{"formula": "SrNaSb", "sg": "#62", "xc": "r2SCAN+rVV10", "energy of formation [eV per atom]": -1.02}